- tetragonal Fe2 Ga1 Pr1 Sb1 (space group I4mm, No. 107): SevenNet-l3i5 (machine-learned potential) (remark: doubtful: it relaxed to a cell whose proportions differ from the given one's by over 8%) VRH shear modulus G 36.34 GPa, polycrystalline Young's modulus (Hill) 92.55 GPa, stiffness matrix element C11 122.4 GPa, stiffness matrix element C12 53.81 GPa, stiffness matrix element C13 50.65 GPa, stiffness matrix element C33 76.41 GPa
- Ti4N4SO (space group Cm): DFT (PBEsol) (remark: doubtful) hole conductivity effective mass (directional harmonic mean) 3.295 m₀
- rutile TiO<sub>2</sub> (space group P4<sub>2</sub>/mnm, No. 136): HSEsol theoretical widest band gap in the vicinity of the Fermi level 3.327 eV, theoretical E<sub>gap</sub> (HOMO-LUMO) 3.327 eV; vs observed: band gap 3.0 eV (rutile)
- Sc2InN3 (space group P-3m1), (10-10) surface, 8.5 Å film: DFT (PBE) mean nearest-neighbor separation 2.095 angstrom, geometric slab thickness excluding atomic radii 7.306 angstrom, shortest interatomic distance 2.000 angstrom